Simulation summary

PET-OMAD-S (machine-learned potential) gives AgPS (space group Pnma) (+2.4% biaxial strain in the (001) plane) (remark: without LO-TO splitting) a highest optical phonon frequency at Γ of 500 cm⁻¹.
r2SCAN meta-GGA predicts that Ru6YP4 (space group P-6m2) has a D_calc of 8.876 g/cm^3, a mean nearest-neighbour (NN) spacing of 2.412 angstrom, a unit-cell edge length a of 6.902 angstrom, a length of lattice vector c of 3.715 angstrom and a mean Y-site bond distance (CN = 12) of 2.974 angstrom.
GGA-PBEsol predicts that Zn4MgSe3Te2 (space group Cm) (+2% biaxial strain in the (001) plane) has a strain energy of 4.835 meV atom⁻¹ and a ⟨σ∥⟩ (tension positive) of 1.507 GPa.
optPBE-vdW predicts that AuYBa2O6 (space group Fm-3m) has a minimum optical phonon frequency ω_min at the Γ point (imaginary modes negative) of -31.72 cm⁻¹.
DFT-LDA gives Ba2Al4Si3Sn (space group P-4m2) a calculated energy band gap of 0.0 eV.
DFT-LDA predicts that ZnTe (space group P6422) (-2.4% biaxial strain in the (11-20) plane) has a strain energy of 10.16 meV atom⁻¹ and a ⟨σ∥⟩ (tension positive) of -2.843 GPa.
PET-OMat-S (machine-learned potential) predicts that Al6IrNiRh4 (space group I4/mmm) has a heat of formation of -1.0 eV/atom.
r2SCAN meta-GGA gives Co5NiPt3 (space group P31m) a heat of formation of 0.0 eV/atom.